Simulation summary

A substitutional Sc impurity at the vanadium site (Sc_V) (4-fold site) in β-V2O5 in P21/m (sublattice concentration 1/8) was studied in r2SCAN+D3(BJ)-ATM, where its net μ_spin per cell equals 2 μB and its maximum site-projected spin moment equals 0.529 μB.
Within PBEsol, Cu substituting for Zn in a sheet of SnZnS2 (1 in 8) is found to have a net μ_spin per cell of 1 μB and a maximum site-projected spin moment of 0.197 μB.
A substitutional Co impurity at the Hf site (Co_Hf) in orthorhombic-II HfO2 (doped with 25% cobalt) was studied in vdW-DF-C09, where its net μ_spin per cell equals 1 μB and its maximum site-projected spin moment equals 0.792 μB.
A neutral vanadium-on-P antisite in VP2O7 in P1 (40 atoms/cell) was studied in LDA, where its net μ_spin per cell equals 4 μB and its maximum site-projected spin moment equals 1.081 μB.